Calculated properties

[HSE06 hybrid DFT] ZnSe (110)/GaAs (110) (remark: this method missed its lab check): CBM of ZnSe relative to GaAs = 0.00 eV; vs experiment: the interface of GaAs with ZnSe: conduction band offset = 0.113 eV (in size, internal photoemission)
[r2SCAN meta-GGA] Pb/AlN (101̄0) metal-semiconductor junction: interface energy E_int = 2.10 J m-2